Simulation summary

According to PBEsol+DMFT, Al substituting for Si in YCo9Si2 in I41/amd (1 in 4) has a largest paramagnetic-state d-shell local moment at long times of 0.607 Bohr magnetons and a largest instantaneous d-shell moment m_inst of 1.513 Bohr magnetons.
According to PBEsol+DMFT, Al2Co2Ni2CuAg in Cmmm, #65 has a largest paramagnetic-state d-shell local moment at long times of 0.599 Bohr magnetons, a largest instantaneous d-shell moment m_inst of 1.471 Bohr magnetons and a quasiparticle mass enhancement of 1.915.
At the PBEsol+DMFT level, a (110) surface slab of FePd2Zn (about 8 Å thick, with Ga for the outermost Zn) shows a largest paramagnetic-state d-shell local moment at long times of 2.897 Bohr magnetons and a largest instantaneous d-shell moment m_inst of 2.974 Bohr magnetons.
At the PBEsol+DMFT level, LiTaCoAl in F-43m, #216 shows a largest paramagnetic-state d-shell local moment at long times of 0.050 Bohr magnetons and a largest instantaneous d-shell moment m_inst of 1.413 Bohr magnetons.
At the PBEsol+DMFT level, a 2D form of VTeI in P2_1/m, #11 (2 layers) shows a largest paramagnetic-state d-shell local moment at long times of 2.733 Bohr magnetons and a largest instantaneous d-shell moment m_inst of 3.022 Bohr magnetons.
At the PBEsol+DMFT level, a neutral Fe-on-Zn antisite in MnFe2ZnN in P4/mmm (30-atom cell) shows a largest paramagnetic-state d-shell local moment at long times of 3.017 Bohr magnetons and a largest instantaneous d-shell moment m_inst of 3.296 Bohr magnetons.
According to PBEsol+DMFT, Nb_V^0 in VNbO4 in P-6m2, #187 (24-atom cell) has a largest paramagnetic-state d-shell local moment at long times of 0.701 Bohr magnetons and a largest instantaneous d-shell moment m_inst of 1.732 Bohr magnetons.
According to PBEsol+DMFT, TaMoN in P4/nmm has a largest paramagnetic-state d-shell local moment at long times of 0.000 Bohr magnetons, a largest instantaneous d-shell moment m_inst of 1.709 Bohr magnetons and a quasiparticle mass enhancement of 1.051.